[MACE-MPA-0 (machine-learned potential)] Ti3Co3GeSi2 (space group P-62m), +1.6% biaxial strain in the (0001) plane: mean atomic volume = 13 Å³/atom